Calculated properties

r²SCAN+rVV10 with HSE06 band edges run on AlInP2 (001) [zincblende (100)]/calcium dialuminate (100) stack finished: valence band offset Ev(AlInP2) − Ev(CaAl4O7) = 2.83 eV, conduction band offset Ec(AlInP2) − Ec(CaAl4O7) = -0.86 eV